With DFT-HSE06, we obtain for O vacancy in the vicinity of the a-InGaZnO4/a-Al2O3 interface (interface 2, depth 5.1 Å into a-Al2O3, 3 aluminum neighbors) (remark: one site in one model; shallow levels aren't counted; includes a wider rearrangement of the stack; a lower structure may be missing) a thermodynamically stable charge state for all Fermi levels in the gap of amorphous InGaZnO4 of 2 e.

Calculations on hydrogen interstitial close to the amorphous HfO2/amorphous InGaZnO4 interface (5.8 Å into the amorphous InGaZnO4 from interface 1, bonded to 1 O at charge +1, bonded to 1 Ga + 1 In + 1 Zn at charge -1) with DFT-r2SCAN (remark: one site in one model; shallow levels aren't counted) yield a thermodynamically stable charge state for all Fermi levels in the gap of amorphous InGaZnO4 of 1 e.

With DFT-HSE06, we obtain for W substituting for Ga together with added H near the amorphous SiO2/amorphous InGaZnO4 interface (structural model 2) (6.8 Å into the a-InGaZnO4 from interface 1) (remark: one site in one model; shallow levels aren't counted; includes a wider rearrangement of the stack) a thermodynamically stable charge state for all Fermi levels in the gap of amorphous InGaZnO4 of 4 e.